Computed values

(001) WMo$_{2}$Si$_{6}$ surface (Fmmm), thickness t = 20.3 Å; r2SCAN+SOC; near-Fermi-level density of states (DOS, window half-width ≈ 0.2 eV): 0.238 states/eV per atom
LaAl$_{2}$Si$_{2}$ (P-3m1), $\mathrm{Al_{i}}^{0}$ center, supercell size: 45 atoms, reference: pure elements; MS1 (remark: doubtful: it includes the strain energy of another functional's geometry); formation enthalpy: 0.91 eV
(10-10) Y$_{2}$SiSe surface (R-3m), thickness t = 4.7 Å; HSE06; calculated band-gap energy: 0.00 eV
Ir$_{5}$Pt (P4/mmm); r2SCAN; near-Fermi-level density of states (DOS, window half-width ≈ 0.2 eV): 0.977 states/eV per atom